Calculations on Li9Bi2Sb (Immm) with revPBE (remark: doubtful: it includes the strain energy of another functional's geometry) yield a mixing energy relative to Li3Sb and Li3Bi in the Fm-3m structure of 1.415 meV/atom.